Calculated properties

Fe5AlGeSi3 [R3m] by r2SCAN → B0 248 GPa
monoclinic Fe(SCN)2 [C2/m, No. 12] by r²SCAN+rVV10 → B0 26 GPa
tetragonal AgAlO2 [I-4m2, No. 119] by r2SCAN → B0 122 GPa
orthorhombic MnPtS4 [Imma, No. 74] by r2SCAN → B0 54 GPa
BaCu2S2 [I4/mmm] by r²SCAN+rVV10 → B0 77 GPa
orthorhombic CsAgBr2 [Cmcm, No. 63] by r2SCAN → B0 19 GPa
Ba8CaCdSc2Ru2Mo2O24 [Pmm2] by r²SCAN+U+rVV10 → B0 147 GPa
orthorhombic IrV2O6 [Cmmm, No. 65] by r2SCAN → B0 256 GPa
rhombohedral Cu4PdAl5O10 [R-3m, No. 166] by r2SCAN → B0 192 GPa
hexagonal WSiB [P63mc, No. 186] by r2SCAN → B0 248 GPa
cubic NaIF6 [Fm-3m, No. 225] by r2SCAN → B0 24 GPa
orthorhombic Pd4Te [Fdd2, No. 43] by r2SCAN → B0 136 GPa
cubic Lu(BH4)3 [Fm-3c, No. 226] by r2SCAN → B0 34 GPa
tetragonal FeMoO4 [P-421m, No. 113] by r²SCAN+U → B0 217 GPa
tetragonal SrAg2S2 [I41/amd, No. 141] by r2SCAN → B0 43 GPa
hexagonal CoPd2Cu [P-6m2, No. 187] by r2SCAN → B0 175 GPa
triclinic Fe3(HPO4)(H2PO4)(OH)6·6H2O [P1, No. 1] by r²SCAN+U+rVV10 → B0 58 GPa
orthorhombic Lu3Be2Si3 [Cmcm, No. 63] by PBEsol → B0 100 GPa
MnV5N3 [Cm] by r2SCAN → B0 239 GPa
NbFeB2 [Pnma] by r2SCAN → B0 256 GPa
monoclinic Nb3S4 [C2/m, No. 12] by r²SCAN+rVV10 → B0 115 GPa
cubic Mn3IrSi [P213, No. 198] by r2SCAN → B0 146 GPa
hexagonal VCr2P3 [P63/mcm, No. 193] by r2SCAN → B0 114 GPa
tetragonal Hf3Zn2 [I4/mmm, No. 139] by r2SCAN → B0 120 GPa
tetragonal FePt2 [I4/mmm, No. 139] by r2SCAN → B0 234 GPa
monoclinic SmBiO4 [P21/c, No. 14] by r2SCAN → B0 154 GPa
tetragonal Ta3Mn3C [P4/mmm, No. 123] by r2SCAN → B0 202 GPa
tetragonal NiPd [P4/mmm, No. 123] by r2SCAN → B0 195 GPa
cubic Ti5Cu8Ga3 [Pm-3m, No. 221] by PBEsol → B0 149 GPa
rhombohedral U2IrZn3 [R-3m, No. 166] by r2SCAN → B0 112 GPa
monoclinic NiFeHTeO6 [P21, No. 4] by r²SCAN+U → B0 143 GPa
orthorhombic FeCoAl2 [Imma, No. 74] by r2SCAN → B0 146 GPa